Calculated properties

Calculations on the reaction SiC(CH3)(CHC(CH3)(O))(O)* → acac* + Si* on Rh(100) (acac: acetylacetonate) with harmonic transition-state theory on RPBE//rev-vdW-DF2 yield a log10(kf/s⁻¹) at 200 °C of 12.9, a log10(kf/s⁻¹) at 300 °C of 12.9, a log10(kf/s⁻¹) at 400 °C of 12.9 and a log₁₀(k_−1/s⁻¹), reverse step, per site with θ = 1 for each reacting adsorbate, T = 300 °C of -0.1.

With harmonic transition-state theory on r2SCAN+rVV10//rev-vdW-DF2, we obtain for the surface reaction NH3(ads) → NH2(ads) + H(ads) on Ir(211) precovered with 1.6 ethylcyclopentadienyl groups per nm² (cell cross-section 1.82 nm^2) (remark: the same calculation in rev-vdW-DF2 missed its lab check on clean surfaces' barriers) a log10(kf/s⁻¹) at 200 °C of 4.9, a log10(kf/s⁻¹) at 300 °C of 6.3, a log10(kf/s⁻¹) at 400 °C of 7.3 and a log₁₀(k_−1/s⁻¹), reverse step, per site with θ = 1 for each reacting adsorbate, T = 300 °C of -1.5.